Simulation summary

| compound | case | theory | remark | result |
|---|---|---|---|---|
| (101) face of alpha-cristobalite (SiO<sub>2</sub>) bearing 4.9 silicon-bonded CH<sub>3</sub> groups per square nanometer | O atom (in CO2; bonded to C) of reacted CO2 (turned into C2H3O2 (with CH3 from the slab, on Si)), coverage = 0.61/nm2 | r2SCAN ΔSCF on r2SCAN+rVV10 geometries | its lab check passed, but had no case like this; other products may be lower | O 1s XPS peak position on a binding-energy scale zeroed at the adsorbate-free surface's vacuum level and calibrated with one measured line 537.03 eV; O 1s core-level shift with respect to the substrate line 0.21 eV; initial-state part of BE(O 1s) − BE(substrate O 1s) 0.04 eV; O 1s XPS shift due to final-state effects, measured from the substrate's own peak 0.17 eV |
| hydroxylated α-Al<sub>2</sub>O<sub>3</sub>(0001) (15.3 bridging OH/nm²) | surface O atom (bonded to H and Al, and to Sn of the adsorbate; donating 2 H bonds to O; 0.3 Å above the adsorbate-free surface's top heavy atom) beside intact adsorbed SnCl4, coverage = 0.73/nm2 | PBEsol ΔSCF on r2SCAN+rVV10 geometries | its lab check passed, but had no case like this; a bond of the surface opens | O 1s XPS peak position on a binding-energy scale zeroed at the adsorbate-free surface's vacuum level and calibrated with one measured line 536.53 eV; O 1s core-level shift with respect to the substrate line 2.19 eV |
| amorphous HfO<sub>2</sub> with 6.7 OH groups/nm² | surface O atom (bonded to Hf, and to Hf of the adsorbate; level with the adsorbate-free surface's top heavy atom) beside the adsorbed product of the step O-HfCl3* + H2O → O-HfCl2(OH)* + HCl (earlier: HfCl4 binds at O-H and loses Cl as HCl), coverage = 0.84/nm2 | PBEsol ΔSCF on r2SCAN+rVV10 geometries | its lab check passed, but had no case like this; one small patch, and a learned potential made the glass; the product may have lower forms | O 1s XPS peak position on a binding-energy scale zeroed at the adsorbate-free surface's vacuum level and calibrated with one measured line 534.80 eV; O 1s core-level shift with respect to the substrate line 0.28 eV |
| 0.5 ML O(3-fold hollow)/Mo(110)-(2×1) | surface O atom (bonded to 3 Mo, and to Ga of the adsorbate; 0.1 Å above the adsorbate-free surface's top heavy atom) beside intact adsorbed GaMe3, coverage = 0.89/nm2 | PBEsol ΔSCF on r2SCAN+rVV10 geometries | its lab check passed, but had no case like this; at best metastable, as a reacted form is lower | O 1s core-level binding energy (CLBE, Fermi-level reference, aligned to one measured peak) 530.84 eV |
| hydroxylated wurtzite ZnO(0001) (5.6 bridging OH/nm²) | O atom (in C2H6GaO; bonded to H and Ga, and to Zn of the surface) of the adsorbed product of the step O-GaEt2* + H2O → O-GaEt(OH)* + C2H6 (earlier: GaEt3 binds at O-H and loses Et as C2H6), coverage = 0.92/nm2 | HSE06 ΔSCF on r2SCAN+rVV10 geometries | its lab check passed, but had no case like this; the slab has an unscreened polarization field; the slab's own field lowers the top's lines by roughly 0.2 eV against the substrate's; the product may have lower forms | O 1s XPS peak position on a binding-energy scale zeroed at the adsorbate-free surface's vacuum level and calibrated with one measured line 534.94 eV; O 1s core-level shift with respect to the substrate line 1.83 eV |
| bare, unpassivated amorphous InGaZnO<sub>4</sub> | surface O atom (bonded to In, and to C and Al of the adsorbate; 0.7 Å above the adsorbate-free surface's top heavy atom) beside reacted AlMe2Cl (split into CH3AlCl (on O) and CH3 (on O)), coverage = 0.86/nm2 | HSE06 ΔSCF on r2SCAN+rVV10 geometries | its lab check passed, but had no case like this; one small patch, and a learned potential made the glass; other products may be lower | O 1s XPS peak position on a binding-energy scale zeroed at the adsorbate-free surface's vacuum level and calibrated with one measured line 538.19 eV; O 1s core-level shift with respect to the substrate line 2.14 eV |
| bare r-TiO<sub>2</sub>(110) (rutile phase) | - | HSE06 ΔSCF on r2SCAN+rVV10 geometries | - | O 1s core ionization energy at an interior site around 4 Å deep (from the vacuum level, calibrated to one experimental peak) 536.14 eV |
| bare Si(100), with buckled dimers (p(2×2)) | O atom (bonded to H and C, and to Si of the surface) of intact adsorbed MeOH, coverage 0.85 per nm² | HSE06 ΔSCF on r2SCAN+rVV10 geometries | - | O 1s XPS peak position on a binding-energy scale zeroed at the adsorbate-free surface's vacuum level and calibrated with one measured line 540.04 eV |
| TiN(111) covered by 2/3 ML O + 1/3 ML OH, both on the N sites that continue the bulk lattice | surface O atom (bonded to 3 Ti, and to Hf of the adsorbate; 0.1 Å above the adsorbate-free surface's top heavy atom) beside intact adsorbed HfCl4, coverage = 1.08/nm2 | PBEsol ΔSCF on r2SCAN+rVV10 geometries | its lab check passed, but had no case like this; an idealized termination | O 1s core-level binding energy (CLBE, Fermi-level reference, aligned to one measured peak) 531.46 eV |